[HSE06+SOC] H1 Na1 O8 P2 Zn2 [No. 2], negative charge carriers (e⁻): Seebeck coefficient at 600 K and a carrier concentration of 1e+18 cm⁻³ = -497 uV/K, Seebeck coefficient at 600 K and a carrier concentration of 1e+19 cm⁻³ = -301 uV/K, Seebeck coefficient at 600 K and a carrier concentration of 1e+20 cm⁻³ = -127 uV/K
[r2SCAN+SOC] Ag2CdSiTeSe3 [Cm], electrons (remark: The undoped crystal's own electrons and holes change the coefficient by 10 μV/K or more up to 10¹⁸ per cm³ at 900 K, and the second set's often at heavier doping and lower temperature too. Those values hang on the gap, and on giving electrons and holes the same relaxation time. r2SCAN usually makes a gap too narrow. HSE06 gives these bands a gap of 1.20 eV): peak τ-scaled power factor σS²/τ at 900 K under the constraint abs(S) ≥ 100 μV K⁻¹ = 6.9 ×10¹⁰ W/(m K² s)
[r2SCAN+U and HSE06] Ni1 O6 V2 [No. 12]: highest longitudinal-optic (LO) polar mode frequency = 1004 cm⁻¹
[r2SCAN+rVV10] Br9 Cs5 Nb2 S4 [No. 71]: RMS atomic displacement (S, a axis, 298 K) = 0.136 Å, root-mean-square displacement of sulfur atoms along b at 298 K = 0.161 Å, rms thermal displacement of S atoms parallel to c at 298 K = 0.147 Å, RMS atomic displacement (Br, a axis, 298 K) = 0.165 Å, root-mean-square displacement of bromine atoms along b at 298 K = 0.146 Å, rms thermal displacement of Br atoms parallel to c at 298 K = 0.158 Å
[r2SCAN+SOC] WAlB [Cmcm], electrons (remark: The undoped crystal's own electrons and holes change the coefficient by 10 μV/K or more up to 10²¹ per cm³ at 300 K, up to 10²¹ at 600 K and up to 10²¹ at 900 K, and the second set's often at heavier doping and lower temperature too. Those values hang on the overlap, and on giving electrons and holes the same relaxation time. r2SCAN can close a real gap. HSE06 gives these bands no gap): largest ratio of power factor to scattering time at 300 K = 6.2 ×10¹⁰ W/(m K² s), largest ratio of power factor to scattering time at 600 K = 14 ×10¹⁰ W/(m K² s), largest ratio of power factor to scattering time at 900 K = 16 ×10¹⁰ W/(m K² s)
[r2SCAN+rVV10] As3 La1 Mg3 [No. 148]: rms thermal displacement of La atoms parallel to c at 298 K = 0.085 Å, root-mean-square displacement of lanthanum perpendicular to the c axis at 298 K = 0.086 Å, rms thermal displacement of Mg atoms parallel to c at 298 K = 0.102 Å, root-mean-square displacement of magnesium perpendicular to the c axis at 298 K = 0.100 Å, rms thermal displacement of As atoms parallel to c at 298 K = 0.092 Å, root-mean-square displacement of arsenic perpendicular to the c axis at 298 K = 0.088 Å
[r2SCAN] beta-NaHSO4: electron Fröhlich coupling constant = 3.25, polaronic binding energy of a conduction electron = 176 meV, polaron-renormalized electron effective mass = 1.1 m0, mean polar LO phonon energy = 52 meV
[r2SCAN] I1 Na1 O6 Pb2 [No. 14]: electronic dielectric constant = 4.49, ionic contribution to the dielectric constant = 33.1, real part of the refractive index = 2.12, birefringence = 0.086, normal-incidence reflectivity from ε∞ = 0.129, electronic contribution to the polarizability = 18.1 Å³ per formula unit